DFT results

AlSBr (C2/m) by MS0 (remark: doubtful: it includes the strain energy of another functional's geometry) => ΔH_f -1.27 eV/atom
LiZrCoSi (P4/nmm) by MACE-MPA-0 (machine-learned potential) => V/N 13.9 Å3/atom
XeC2O4F2 (C2/m) by rVV10 => lowest optical-branch frequency at the BZ center (negative for an imaginary mode) 59.64 cm^-1
Ag2LuO4 (I41/a) by DFT-r2SCAN (remark: doubtful: the cells may be in different spin or electronic states, so their differences needn't come from the stated change) => average DOS within approximately ±0.4 eV of the Fermi level 0.520 states/eV per atom
SnGe3C2 (P3m1) by PET-OMat-S (machine-learned potential) => ΔH_f 0.62 eV/atom
Y3Ru2In (P4/mmm) by DFT-HSE06 => lowest optical-branch frequency at the BZ center (negative for an imaginary mode) 69.92 cm^-1
AgRhMg5 (P4/mmm) by DFT-r2SCAN => lattice parameter along the a axis 4.568 Å, c-axis lattice parameter 6.589 Å, ρ 4.014 g/cm³, average nearest-neighbor distance 2.763 Å
CsLiTeBr4Cl2 (C2) by DD-r2SCANH => calculated bandgap energy 4.39 eV
B4P3As (I-42m) by PET-OMat-S (machine-learned potential) => elastic constant C44 158.7 GPa, polycrystalline Poisson's ratio ν (Hill average) 0.131, hardness (Vickers, empirical estimate) 21.08 GPa, longitudinal wave velocity of the polycrystalline aggregate 9.592 km s⁻¹, isotropic aggregate V_S 6.252 km s⁻¹, Debye temperature derived from elastic moduli 884.8 K
MgAg2MnO4 (P2/m) by N12 => maximum site-projected spin moment 2.658 Bohr magnetons
Hg6S4SeTe (P3m1), uniaxial strain ε = -1% along [11-20] by Stillinger-Weber (force field) => total energy per atom referenced to zero strain 0.458 meV/atom, stress along the uniaxial loading direction (positive for tension) -0.545 GPa
AuMn4Ta (F-43m) by WC => magnetic moment 0.27 μB/atom